As measured, Fe3O4 (magnetite, Fd-3m) has a density of 5.2 g/cm³ (synthetic). Calculations on iron(II,III) oxide (Cc) with r²SCAN+U yield a calculated density of 5.08 g/cm^3 and a ΔE vs. competing phases of 50 meV per atom.

With r²SCAN+rVV10, we obtain for SbS2F6 (C2) a magnetic moment per atom of 0.00 μ_B/atom.

Calculations on VOSe (P2/m) with r²SCAN+rVV10 yield a calculated density of 5.13 g/cm^3, a ΔE vs. competing phases of 88 meV per atom, a cohesive energy Ec of 5.20 eV per atom and a DOS at the Fermi level of 0.23 per eV per atom.

With DFT-HSE06, we obtain for Ca4ZrSi4O14·5H2O (P1) a computed minimum vertical gap between the valence and conduction bands of 5.91 eV.

With r²SCAN+rVV10, we obtain for GeTaS4 (C2/m) a computed minimum vertical gap between the valence and conduction bands of 0.31 eV.

Calculations on Ru2FeAl (P4/mmm) with DFT-r2SCAN yield a G of 128 GPa and an elastic modulus of 324 GPa.

Calculations on CoPdCu6 (Fm-3m) with DFT-r2SCAN yield a formation energy of 0.03 eV per atom.

With r²SCAN+U, we obtain for Mg2MnSc2V3O2(PO4)4(OH)F (P1) a formation energy of -2.72 eV per atom.

Calculations on barium zirconium selenide (Pnma) with G0W0 with spin-orbit coupling yield a computed band gap of 1.47 eV.

Calculations on CaBiO(PO4) (P-1) with r²SCAN+rVV10 yield an average discharge voltage to a 1.5 V cutoff vs. Li metal of 2.31 V, a Li storage capacity down to 1.5 V of 223 mAh/g, a volume change on Li uptake down to 1.5 V of 27 % and a theoretical Bi redox share of the capacity, assuming full reduction of 100 %.

Calculations on MgOs2O6 (Pbcn) with DFT-r2SCAN yield a bulk modulus B0 of 169 GPa.

With DFT-r2SCAN, we obtain for Ga7Ge2 (Pmna) a formation energy of 0.04 eV per atom.